First-principles data

Task: estimate the r²SCAN result for GaB2As3 [P63mc] ((0001) biaxial strain, ε = +1%).
Answer: computed smallest direct gap 0.346 eV

Task: estimate the evGW@r2SCAN result for PtTi3S8 [R-3m] (+4.5% (0001) biaxial strain, out-of-plane dimension fixed).
Answer: computed smallest direct gap 1.792 eV

Q: What does r2SCAN+D3(BJ) give for Li4H16Sb3PC4O12 [P1] (same cell size and shape as Li4H16As3PC4O12)?
A: The computed smallest direct gap is 4.085 eV.

Task: estimate the HSE result for ordered Sc0.125Al0.75Ga0.125N [P3m1] (under uniaxial strain of +2.4% in the [0001] direction).
Answer: computed smallest direct gap 4.251 eV and median energy of the optical transitions 9.602 eV

Q: What does r²SCAN give for AlWO4 [C2/m] ((100) biaxial strain, ε = +1%)?
A: The computed smallest direct gap is 1.440 eV.

Q: What does LAK give for AlYO2S [P4mm] ((001) biaxial strain, ε = -2.4%)?
A: The computed smallest direct gap is 4.223 eV.

Q: What does r2SCAN0 give for CsCuBr3 [I4/mmm] (+2.4% uniaxial strain along [001]) (remark: doubtful)?
A: The computed smallest direct gap is 1.304 eV.

Q: What does DSH give for VPO5 [P4/nmm] (initial space group P4/nmm)?
A: The computed smallest direct gap is 4.619 eV.